Relaxed structures from a DFT study of a Si vacancy near the interface of Al2O3 on Si(001)

They can include metastable forms and reference structures, such as a clean host or a free molecule. Learned potentials proposed many of the starting structures, and made any amorphous part.

A periodic cell (Al108H8O186Si207, charge -2), relaxed in HSE06:
509
Lattice="10.8885 10.8885 0 -10.8885 10.8885 0 0.0498 0.3116 31.9149" pbc="T T T"
O -1.144 1.686 0.002
O 1.439 4.258 0.089
O 4.001 7.098 0.119
O -6.792 7.211 0.168
Si 0.224 5.311 0.545
Si 5.075 5.929 0.534
Si 6.029 10.408 0.523
Si -4.744 10.701 0.539
Si 2.79 14.128 0.523
Si -2.516 2.587 0.569
Si -5.75 6.014 0.55
Si -0.135 11.555 0.581
Si -0.208 0.444 0.722
Si 3.019 8.27 0.716
Si 7.764 8.759 0.712
Si -3.108 8.947 0.693
Si 2.54 3.203 0.754
Si -7.84 8.321 0.798
Si 1.337 17.828 1.679
Si 1.344 7.013 1.817
Si -4.056 7.103 1.831
Si -1.345 4.202 1.892
Si 6.77 6.967 1.852
Si -1.371 9.936 1.886
Si 6.872 12.237 1.856
Si 1.488 12.606 1.86
Si 1.408 1.566 2.004
Si 4.072 4.382 2.025
Si 4.292 9.697 1.999
Si 9.522 9.69 1.953
Si -6.505 9.832 1.984
Si 4.136 15.31 1.984
Si -3.868 12.562 2.06
Si -2.106 14.369 2.165
Si 0.019 8.441 3.148
Si 5.531 13.786 3.146
Si -2.688 5.676 3.157
Si 2.831 11.138 3.182
Si -2.796 16.404 3.183
Si 2.659 16.637 3.24
Si 0.128 19.173 3.159
Si -0.017 2.891 3.344
Si 2.667 5.713 3.33
Si -8.058 11.062 3.271
Si -0.073 13.735 3.262
Si -5.457 13.803 3.296
Si -5.365 8.342 3.368
Si 5.52 8.286 3.38
Si 8.212 11.044 3.368
Si -2.697 11.094 3.449
Si -4.024 4.277 4.539
Si -1.33 7.045 4.543
Si 1.427 9.757 4.534
Si 1.329 15.186 4.549
Si -1.328 17.819 4.487
Si -6.803 6.98 4.64
Si -9.497 9.694 4.576
Si 4.159 12.478 4.576
Si -1.336 1.533 4.708
Si 1.356 4.288 4.661
Si 4.08 6.999 4.696
Si -4.03 9.669 4.736
Si 6.87 9.66 4.705
Si -6.802 12.454 4.666
Si -4.128 15.173 4.673
Si -1.288 12.404 4.755
Si -5.4 5.614 5.937
Si 2.728 13.812 5.905
Si 0.005 16.517 5.95
Si 0.07 0.164 5.986
Si -2.702 2.944 5.983
Si 2.723 2.918 6.015
Si 5.428 5.626 6.043
Si 0.004 5.681 5.968
Si -2.651 8.319 6.031
Si -8.139 8.363 5.976
Si 2.735 8.403 5.978
Si 0.09 11.031 6.016
Si -5.418 11.083 6.015
Si 5.48 11.086 5.975
Si -2.703 13.818 6.004
Si -2.64 19.158 5.969
Si -1.335 4.297 7.34
Si -4.043 6.947 7.342
Si 1.39 7.018 7.338
Si 4.112 9.732 7.343
Si 9.593 9.675 7.315
Si 1.429 12.433 7.334
Si 6.84 12.446 7.34
Si 4.109 15.15 7.28
Si -1.332 15.171 7.348
Si 1.387 17.876 7.316
Si 1.381 1.538 7.369
Si 4.088 4.259 7.376
Si 6.844 6.973 7.354
Si -6.787 9.707 7.353
Si -1.282 9.687 7.362
Si -4.044 12.439 7.366
Si 0.015 2.91 8.705
Si -2.686 5.622 8.725
Si 2.748 5.638 8.707
Si -5.407 8.334 8.69
Si 0.05 8.35 8.732
Si 5.482 8.355 8.695
Si -8.143 11.057 8.718
Si -2.656 11.061 8.699
Si 2.759 11.071 8.716
Si 8.227 11.055 8.667
Si -5.421 13.8 8.712
Si 0.033 13.781 8.687
Si 5.455 13.807 8.673
Si -2.685 16.512 8.721
Si 2.768 16.504 8.662
Si 0.048 19.234 8.696
Si 1.388 4.267 10.05
Si -4.02 9.688 10.041
Si 6.868 9.706 10.04
Si -6.772 12.42 10.043
Si 4.126 12.433 10.038
Si 1.406 15.145 10.024
Si -1.322 17.899 10.05
Si -1.332 1.529 10.076
Si -4.055 4.249 10.052
Si -6.759 6.959 10.053
Si -1.323 7.002 10.065
Si 4.134 6.978 10.068
Si -9.503 9.695 10.084
Si 1.399 9.708 10.093
Si -1.314 12.42 10.085
Si -4.044 15.145 10.068
Si -2.727 2.877 11.43
Si 2.742 2.875 11.389
Si -5.359 5.631 11.433
Si 0.037 5.639 11.39
Si 5.532 5.639 11.44
Si -8.13 8.313 11.409
Si -2.677 8.342 11.446
Si 2.763 8.326 11.425
Si 8.211 8.348 11.437
Si -5.367 11.085 11.366
Si 5.524 11.098 11.368
Si -2.712 13.77 11.434
Si 2.744 13.762 11.388
Si 0.046 16.525 11.362
Si 0.023 0.163 11.464
Si 0.031 11.052 11.477
Si -1.358 4.303 12.702
Si -6.705 9.7 12.664
Si 4.188 9.714 12.673
Si -6.723 15.088 12.692
Si 4.163 15.086 12.691
Si -1.347 15.2 12.696
Si 1.402 1.536 12.802
Si -3.987 6.977 12.848
Si 1.386 6.958 12.786
Si 9.522 9.706 12.845
Si -4.057 12.395 12.831
Si 1.407 12.427 12.813
Si 6.828 12.397 12.838
Si 1.382 17.842 12.772
Si -3.984 17.875 12.849
Si -1.362 9.702 12.851
Si 2.827 5.537 14.008
Si 2.822 16.426 14
Si -0.052 2.954 14.05
Si -5.363 8.432 14.097
Si 5.528 8.441 14.102
Si -8.029 11.007 14.05
Si 2.864 11.012 14.067
Si -0.052 13.849 14.051
Si -2.614 5.58 14.224
Si -0.006 8.295 14.169
Si -5.434 13.775 14.169
Si 5.448 13.773 14.171
Si -2.609 16.474 14.218
Si -0.008 19.184 14.155
Si -2.739 11.054 14.267
Si 8.149 11.055 14.271
Si 1.445 4.196 15.349
Si -6.733 6.976 15.255
Si 4.162 6.979 15.259
Si 1.442 15.094 15.348
Si -9.438 9.68 15.352
Si 1.453 9.68 15.366
Si -1.387 1.664 15.513
Si -6.784 12.376 15.548
Si -1.392 12.557 15.511
Si -4.043 15.098 15.535
Si 6.841 15.091 15.533
Si 4.104 12.384 15.565
Si -1.283 6.948 15.674
Si -4.116 9.695 15.701
Si 6.772 9.702 15.71
Si -1.285 17.844 15.666
Si 0.469 0.609 16.393
Si 0.47 11.506 16.387
Si -5.191 5.908 16.637
Si 5.708 5.92 16.646
Si 2.683 8.136 16.618
Si -8.731 13.178 16.555
Si 2.151 13.193 16.559
Si 2.681 19.032 16.609
Si 0.526 5.804 16.75
Si 0.523 16.706 16.744
Si -2.91 8.108 17.011
Si -2.929 13.615 17.046
Si 7.967 13.618 17.042
Si -2.901 19.006 17.013
O 1.574 7.02 17.14
Si -5.289 11.324 17.08
Si 5.605 11.337 17.095
O 1.57 17.92 17.132
O -4.035 6.922 17.257
O -4.029 17.822 17.282
O -3.923 12.275 17.5
O 6.981 12.277 17.509
H 0.162 0.315 17.822
H 4.929 5.367 17.769
O -7.297 8.713 17.799
O 3.598 8.699 17.809
H 0.157 11.225 17.819
H 4.926 16.247 17.768
O 2.176 2.351 18.219
O 0.454 5.034 18.194
O 2.145 13.26 18.22
O 0.445 15.942 18.187
O -2.373 8.745 18.384
O 8.549 8.767 18.37
O -2.573 3.345 18.467
O -2.587 14.213 18.48
O -5.684 11.251 18.716
O 5.207 11.274 18.729
Al 1.069 3.611 19.248
O -9.4 10.021 19.289
O 1.473 10.03 19.279
Al -9.269 11.728 19.281
Al 1.597 11.74 19.268
Al 1.01 14.518 19.257
Al -3.866 11.754 19.402
Al 7.041 11.764 19.413
Al -7.152 8.242 19.451
Al 3.735 8.248 19.465
O 2.505 4.653 19.606
O -5.455 7.588 19.606
O -2.112 11.463 19.591
O 8.797 11.484 19.611
O 0.36 2.032 19.701
Al 1.16 6.031 19.742
O 5.426 7.578 19.654
O 0.329 12.926 19.696
O 2.446 15.537 19.655
O -5.467 15.576 19.822
O 5.348 15.587 19.828
Al 1.144 16.931 19.758
O -2.988 5.591 19.858
Al -2.256 9.607 19.931
Al 8.67 9.603 19.93
O -2.951 16.461 19.877
O 2.241 7.463 19.99
O 2.249 18.347 19.992
Al -3.216 3.752 20.146
Al -4.655 6.118 20.059
O -0.205 7.182 20.073
Al -4.605 17.014 20.078
O -0.191 18.102 20.102
Al -3.235 14.63 20.161
Al 0.847 8.763 20.338
O -3.99 10.14 20.31
O 6.935 10.135 20.282
O -4.302 13.159 20.312
O 6.595 13.187 20.298
Al -6.435 11.073 20.407
Al 4.437 11.118 20.412
Al 0.865 19.661 20.372
O -7.975 11.925 20.489
O 2.887 11.951 20.482
O 0.167 15.59 20.531
Al -1.041 1.571 20.644
Al 3.917 4.406 20.577
O 0.272 4.664 20.554
Al -1.07 12.444 20.632
Al 3.867 15.298 20.615
Al -1.776 6.612 20.692
O -6.601 9.38 20.687
O 4.291 9.416 20.67
Al -1.726 17.447 20.729
O -0.731 9.586 20.797
O -0.707 20.513 20.823
Al -4.865 8.685 20.973
Al 6.026 8.728 20.951
O -2.818 8.082 21.083
O -2.779 18.951 21.073
O -1.794 3.115 21.152
O -1.819 13.965 21.174
O -6.737 13.896 21.62
O 4.124 13.892 21.65
O 6.156 6.544 21.821
O -4.781 6.598 21.795
O -5.656 11.592 21.919
O 5.282 11.601 21.895
O 3.436 5.464 22.01
O -0.314 11.762 22.043
Al -8.061 12.775 22.046
Al 2.728 12.831 22.021
O 6.951 14.93 22.037
O 3.415 16.377 22.034
O -0.283 0.91 22.075
Al -0.438 4.433 22.131
O 1.365 9.156 22.099
Al -5.025 13.355 22.071
Al 5.865 13.376 22.069
O -3.945 14.901 22.065
O 1.386 20.067 22.13
O -1.793 5.678 22.219
Al -0.376 15.254 22.167
O 1.544 3.105 22.349
O 1.492 14.09 22.281
O -1.778 16.512 22.26
Al -0.261 9.979 22.509
Al -0.241 20.894 22.541
O -4.684 9.105 22.738
O 6.243 9.122 22.705
Al 4.697 6.407 22.77
Al 4.666 17.336 22.776
Al -2.694 8.397 22.896
Al -4.227 10.896 22.909
Al 6.719 10.913 22.89
O -3.52 12.523 22.915
O 7.415 12.534 22.87
Al -2.654 19.293 22.874
Al -2.54 3.107 22.958
Al 2.192 4.622 22.971
O 0.742 5.59 23.03
Al -2.546 13.973 22.972
Al 2.199 15.526 23.019
Al -3.67 5.545 23.111
Al -3.63 16.423 23.108
O 0.742 16.479 23.07
O 4.019 7.912 23.221
O -0.898 8.262 23.188
O -2.545 10.172 23.221
O 8.395 10.18 23.248
O -0.872 19.146 23.181
O -6.912 7.931 23.29
O -8.724 11.781 23.317
O 2.077 11.794 23.259
O -0.794 3.173 23.423
Al -8.464 8.741 23.442
Al 2.458 8.704 23.36
Al 0.457 1.823 23.488
O -0.804 13.986 23.459
Al 0.36 12.571 23.568
Al 0.029 6.954 23.946
O -3.25 7.115 23.973
O -5.613 13.565 23.965
O 5.387 13.628 23.965
O -5.38 16.398 24.013
O 5.501 16.422 23.984
Al 0.031 17.849 23.979
O -3.224 18.017 23.952
Al 5.006 9.171 24.225
O -0.173 10.774 24.235
O -2.911 4.324 24.296
Al -5.922 9.15 24.297
O -2.9 15.203 24.318
O -0.097 21.64 24.271
O 2.992 4.096 24.426
O 3.023 14.93 24.425
O 3.256 9.777 24.547
O -5.15 10.788 24.5
O 5.811 10.803 24.476
O 1.501 7.795 24.551
O 1.473 18.709 24.619
O -7.68 9.777 24.682
Al -6.136 15.037 24.716
Al 4.776 15.067 24.741
Al -1.786 10.43 24.814
Al 9.159 10.451 24.854
Al 2.212 11.275 25.005
Al -8.8 11.282 25.072
Al -5.864 12.252 25.074
Al 5.147 12.292 25.051
O 1.022 2.039 25.276
O -0.608 6.092 25.345
O 1.052 12.849 25.309
O -0.605 17.03 25.386
O 3.496 12.381 25.502
Al -2.007 5.026 25.595
Al 7.39 7.669 25.636
O 5.695 8.273 25.615
Al -1.986 15.954 25.588
Al -3.519 7.64 25.678
O -5.217 8.252 25.68
O -2.362 9.006 25.669
O 8.555 9.024 25.706
O -7.486 12.416 25.683
Al 2.319 3.11 25.85
Al 2.336 13.962 25.865
O -2.358 11.457 26.133
Al 1.995 8.331 26.201
O 8.573 11.472 26.191
Al 1.948 19.239 26.279
O -3.155 6.051 26.447
O 1.527 10.115 26.373
O -3.145 16.984 26.421
O -9.452 10.158 26.47
O -6.403 15.156 26.49
O 4.554 15.273 26.501
O 1.832 15.747 26.495
O 1.867 4.847 26.566
O -5.074 12.815 26.558
O 5.89 12.877 26.559
O 3.475 7.377 26.746
O -1.013 4.173 26.814
O -0.978 15.107 26.798
O 3.424 18.256 26.846
Al 0.289 5.664 26.917
Al 0.328 16.537 26.974
Al 3.415 5.642 27.081
Al -3.581 12.166 27.12
Al 3.32 16.476 27.135
O 0.801 7.433 27.166
Al 7.359 12.217 27.19
O 0.735 18.348 27.242
Al -2.634 9.7 27.346
Al 5.192 8.083 27.406
Al 8.225 9.706 27.373
Al -5.744 8.049 27.463
O 2.933 13.62 27.548
O 7.215 8.247 27.639
O -3.595 8.235 27.652
Al 0.502 10.77 27.676
O -8.16 13.706 27.744
Al -6.195 13.669 27.688
Al 4.759 13.748 27.689
Al -1.201 13.721 27.806
Al 0.402 21.674 27.79
O -0.905 9.661 27.868
Al -1.209 2.929 28.009
O -2.925 13.455 28.044
O -0.966 20.545 27.99
Al -3.312 17.435 28.147
Al -3.262 6.544 28.178
O 5.631 6.486 28.239
O -3.82 10.825 28.203
O 7.066 10.839 28.217
O -0.228 12.3 28.178
O 7.97 13.491 28.194
O -0.265 1.468 28.35
O -5.194 6.524 28.307
O 4.705 9.386 28.386
O -1.432 6.846 28.539
Al -0.23 8.086 28.457
O -6.146 9.361 28.478
Al -0.286 18.947 28.57
O 0.53 5.167 28.681
O -1.561 17.782 28.715
O 3.335 5.207 28.849
O -6.476 12.162 28.786
O 4.506 12.219 28.836
Al 1.919 4.132 28.869
O 1.849 10.951 28.894
Al 2.763 12.466 28.855
O 3.315 16.131 28.911
O 0.528 16.242 28.859
O -9.111 10.879 28.977
Al -8.199 12.361 28.974
O -5.307 14.564 28.968
O 5.625 14.665 28.98
Al 5.465 10.716 29.146
O -2.997 15.978 29.103
Al -5.394 10.721 29.181
O -2.893 5.181 29.29
Al 5.03 5.326 29.417
O -0.935 14.294 29.42
Al -3.593 14.393 29.432
Al 7.297 14.497 29.543
Al 5.011 16.279 29.456
Al -1.057 5.37 29.623
Al -1.183 16.166 29.561
O -0.967 3.471 29.689
Al 1.859 15.424 29.724
O 0.63 8.601 29.799
O 1.7 13.569 29.784
O 1.656 2.648 29.911
O 0.538 19.442 29.947
Al 0.055 12.917 29.981
Al -0.031 2.038 30.203
Al 1.421 9.969 30.343
Al -9.506 9.905 30.446
O 5.769 10.833 30.859
O -5.061 11.069 30.871
O 0.348 11.309 30.961
O -5.394 16.437 31.043
O -10.515 11.301 31.072
O -3.154 14.038 31.059
O 5.544 16.512 31.06
O -0.579 6.001 31.161
H 8.235 8.697 31.244
H -2.654 8.899 31.215
O 7.552 14.047 31.17
O -1.227 15.985 31.294
O 2.139 15.509 31.433
O 2.596 9.629 31.508
O -8.259 9.665 31.55
H -7.49 13.782 31.586
O -0.754 13.224 31.686
H 3.713 13.474 31.689
Si -1.834 14.599 31.827
